Simulation summary

RbKMgGeO4 (I-4) / optPBE-vdW / bulk modulus K 57 GPa
ordered PbS<sub>0.4</sub>Se<sub>0.6</sub> (R-3m) / HSE06 / bulk modulus K 53 GPa
LuYO<sub>3</sub> (P2/m) / SevenNet-l3i5 (machine-learned potential) / bulk modulus K 145 GPa
Mo<sub>2</sub>RuNi (P4/mmm) / PBEsol / bulk modulus K 286 GPa
RbLiCdS2 (P3m1) / PBEsol / bulk modulus K 36 GPa
HfAuAl (P6<sub>3</sub>/mmc) / HSE06 / bulk modulus K 143 GPa
YInCO (P63mc) / MACE-MPA-0+D3(BJ) (machine-learned potential) / bulk modulus K 116 GPa
Ga<sub>3</sub>BP<sub>3</sub>Sb (P3m1) / PET-OMAD-S (machine-learned potential) / bulk modulus K 78 GPa
ordered Mg<sub>0.5</sub>Zn<sub>0.5</sub>Se<sub>0.75</sub>Te<sub>0.25</sub> (Cm) / MACE-MPA-0 (machine-learned potential) / bulk modulus K 44 GPa
In2Ga3Sb3As2 (R3m) / MACE-MPA-0 (machine-learned potential) / bulk modulus K 47 GPa
ordered In<sub>0.75</sub>Al<sub>0.25</sub>Sb<sub>0.75</sub>As<sub>0.25</sub> (Pmm2) / PBEsol / bulk modulus K 48 GPa
MgScB<sub>4</sub> (Pmma), 2:2 superlattice / PET-MAD-S 1.6 (machine-learned potential) / bulk modulus K 143 GPa